TiO(C2H4O2)2(H2O)3²⁺ (aq), distorted octahedral, singlet, ligand bound by 2 carboxyl O, protonated at carboxyl O ×2; ligand, in any protonation state: acetate
functional: ωB97M-V/SMD//B3LYP-D4 with no outer waters
intrinsic atomic orbital charge on Ti: 1.43 e
mean intrinsic atomic orbital charge per acetate ligand: 0.23 e
mean intrinsic atomic orbital charge per water ligand: 0.21 e
intrinsic atomic orbital charge on the oxo ligand: -0.54 e
intrinsic atomic orbital charge on the most positive H: 0.459 e